When Mg_Ge in Ge (at the measured lattice, charge -1, spin 1/2, about Cs symmetry, nucleus: Ge with 3 Ge at 2.42 to 2.44 Å and 1 Mg at 2.51 Å, 4.17 Å from the atom with the most spin, mean of 2 alike) is calculated with HSE06 (remark: not fully relaxed; probably depends on the cell's size; sensitive to the k-mesh; the isotropic part lacks core polarization), the principal ⁷³Ge hyperfine value (smallest in size) is -3.11 MHz, the principal ⁷³Ge hyperfine value (middle in size) is -3.34 MHz and the principal ⁷³Ge hyperfine value (largest in size) is -9.50 MHz.